Computed values

compound, symmetry, system, method, remark, total energy with respect to the P-3m1 configuration with 29% unlike-atom pairs [meV atom⁻¹]
trigonal Pb2Bi2S5, "P3m1, no. 156", "36% unlike-species pairs, P3m1 ordering", SOGGA, doubtful: it includes the strain energy of another functional's geometry, 22.07
Sn2As2Se5, P-3m1, P-3m1 order with 14% unlike pairs, PET-MAD-S 1.6 (machine-learned potential), doubtful: it includes the strain energy of another functional's geometry, -4.588
trigonal Ge2Bi2S5, "P3m1, no. 156", "43% unlike-species pairs, P3m1 ordering", r²SCAN+rVV10, -, 17.44
trigonal Ge2Sb2Se5, "P-3m1, no. 164", "43% unlike-species pairs, P-3m1 ordering", DFT-LDA, doubtful: it includes the strain energy of another functional's geometry, 21.17
Sn2In2Te5, P-3m1, P-3m1 order with 0% unlike pairs, rMS-RPBEl, doubtful: it includes the strain energy of another functional's geometry, -2.224